Calculated properties

Compound & System & Method & Remark & Surface-normal component of the infrared intensity per cell [km/mol] \\
\hline
OH-terminated α-cristobalite SiO2(101) with 4.9 single Si-OH groups per nm² & band of the O-H stretch of OH bonded to Zn (one mode per cell) at the reacting site before the step Zn-O-H* + Hf(NMe2)4 → Zn-O-Hf(NMe2)3* + HNMe2 (earlier: ZnMe2 binds at O-H and loses Me as CH4, then H2O replaces the grafted group's Me with OH, releasing CH4), 1.6 nm² cell & r2SCAN+rVV10 & not checked against measurements & 4.0 \\